First-principles data

[SCAN0] AgAlGeS4 in I-4, -2% uniaxial strain along [001]: calculated lowest direct bandgap = 4.353 eV, median optical transition energy = 7.894 eV
[r2SCANh] Al7P6Sb in #8, under 0.5 GPa: calculated lowest direct bandgap = 1.297 eV
[TASK] tetragonal scheelite bismuth vanadate in #88, (001) plane strained biaxially by +1.6%: calculated lowest direct bandgap = 2.998 eV
[DD-RSH-CAM] AsAuCs2 in #63: calculated lowest direct bandgap = 1.834 eV
[r2SCAN+D3(BJ)] C26H26S2 in #2, under 4 GPa: calculated lowest direct bandgap = 2.266 eV
[HSE12] CdCu2Se2SiTe2 in #5, fixed Cu2CdSiS2Te2 cell: calculated lowest direct bandgap = 1.930 eV, median optical transition energy = 5.456 eV
[DSH] C4H4O2 in #2: calculated lowest direct bandgap = 7.736 eV
[r2SCAN+rVV10] Cl2SSnZn in #63: calculated lowest direct bandgap = 2.842 eV
[GGA-PBEsol] F3HLi4 in #221: calculated lowest direct bandgap = 6.863 eV
[HSE06+D3(BJ)] CdH3I3S in #1: calculated lowest direct bandgap = 3.124 eV
[HSE] Cl3Li3MoO3 in #146: calculated lowest direct bandgap = 4.053 eV
[RS-DDH] C10H8N2 in #14, +2% axial strain in the [001] direction: calculated lowest direct bandgap = 5.811 eV